First-principles data

## NiSi in Pnma, randomly placed Al atoms on Si sites, 6.2 per 100 lattice sites, or 12% of the Si sites
PBEsol results
minimum interatomic distance r_min for Al-Al pairs: 2.73 Å
closest Al···Si contact: 2.61 Å
closest Al···Ni contact: 2.31 Å
minimum interatomic distance r_min for Si-Si pairs: 2.57 Å
closest Si···Ni contact: 2.22 Å
minimum interatomic distance r_min for Ni-Ni pairs: 2.56 Å